| Formula | Space group | System | Method | Result |
|---|---|---|---|---|
| CaCuIrO5 | P-1 | Mössbauer signal from 193Ir nuclei | r2SCAN | site-averaged isomer shift δIS (rel. to Ir metal) 0.66 mm/s |
| Tl2MnCrF6 | I4/mmm | - | r2SCAN+U | average QTAIM atomic volume of Tl 26.0 Å^3; average QTAIM atomic volume of Mn 9.6 Å^3; average QTAIM atomic volume of Cr 10.3 Å^3; average QTAIM atomic volume of F 13.6 Å^3 |